First-principles data

Within DFT (r2SCAN), SnYLuC (space group P6₃mc) is found to have a net magnetization of 0.00 μB per atom. CrGaO₃ (space group R3c) was studied in r2SCAN+U+rVV10, where its net magnetization equals 0.60 μB per atom.